DFT results

Calculations on a top Mn atom (originally bonded to 5 Cl) carrying 1 N2H4 on (10-14) surface of MnCl2 (lateral cell area of 1.58 nm²) with r²SCAN+rVV10 yield a net Bader charge on the Mn atom of 1.42 e, a sum of the Bader charges of the ligands of 0.09 e, an outward shift of the Mn atom of 0.24 Å, a minimum bond length of the Mn atom to the surface of 2.47 Å and a number of bonds anchoring the manganese atom to the surface that remain of 5. Calculations on the Mn interstitial in ordered Ga0.5Al0.5Sb (P-4m2) (ordered phase of the alloy) with r²SCAN+rVV10 yield a manganese Bader net charge at a total defect charge of +2 of 0.85 e, a manganese Bader net charge at a total defect charge of +1 of 0.66 e and a manganese Bader net charge at a total defect charge of 0 of 0.54 e. Calculations on Mn on Cd's site in wurtzite CdS (P63mc) with r²SCAN+rVV10 yield a manganese Bader net charge at a total defect charge of +1 of 1.30 e and a manganese Bader net charge at a total defect charge of 0 of 1.24 e.